Computed values

Formula, Symmetry, Case, Theory, Remark, E_vac − E_F [eV], measured
titanium silicide (TiSi), Cmmm, "(100) surface, film thickness 3.7 Å", DFT-LDA, -, 3.96, -
fcc Au, -, "(001) surface, film thickness 12.4 Å", revPBE+D3(BJ), -, 5.03, "work function = 5.47 eV (fcc, single crystal, (001) face)"
Si2C, C2221, "(010) surface, 11.0 Å film", DFT (PBE), "doubtful: the cells may differ in a second way, such as a distortion that only some of them made, so their differences needn't come from the stated change", 4.73, -
Au-Cu-Al compound AuCuAl₄, Cmme, "(110) surface, film thickness 8.8 Å", DFT-LDA, -, 4.54, -